First-principles data

| compound | functional | remark | result |
|---|---|---|---|
| rhombohedral KLaS<sub>2</sub>(10-14)/rhombohedral RbSmS<sub>2</sub>(10-14) | r2SCAN+rVV10 | - | ideal work of separation 1.00 J m-2; closest atomic contact across the interface 2.84 Å; interface dipole potential -0.0407 eV |
| P2/c NiWO4(010) on P2/c MgWO4(010), fit 2 | r2SCAN+rVV10 | - | ideal work of separation 1.83 J m-2; closest atomic contact across the interface 2.08 Å; interface dipole potential 0.455 eV |
| hexagonal BN(0001)/rhombohedral Bi<sub>2</sub>Te<sub>3</sub>(0001) | r2SCAN+rVV10 | - | ideal work of separation 0.281 J m-2; closest atomic contact across the interface 3.73 Å; interface dipole potential -0.189 eV |
| fcc Pt(100)/cubic CaS(100) | r2SCAN+rVV10 | this method failed a lab check: work of separation | ideal work of separation 1.76 J m-2 |
| R-3m CaCN2(01-12) on I4/mmm Rb2CaH4(001) | r2SCAN+rVV10 | - | ideal work of separation 0.348 J m-2; closest atomic contact across the interface 2.48 Å; interface dipole potential 0.557 eV |
| bcc Mo(110)/Td-WTe<sub>2</sub>(001) | r2SCAN+rVV10 | - | ideal work of separation 1.55 J m-2; closest atomic contact across the interface 2.71 Å; work function difference (Mo minus WTe<sub>2</sub>) -0.0651 eV |
| film of Cu(001) on Mo<sub>2</sub>N(101) | r2SCAN+rVV10 | - | ideal work of separation 2.90 J m-2; work of adhesion (lesser of the work of separation and twice the metal surface energy) 2.90 J m-2; equilibrium wetting angle θ<sub>eq</sub> 64.0 degrees; vertical distance across the interface 1.67 Å |
| cubic Ar(100)/monoclinic TaON(100) | r2SCAN+rVV10 | - | ideal work of separation 0.183 J m-2; closest atomic contact across the interface 3.30 Å; interface dipole potential -0.398 eV |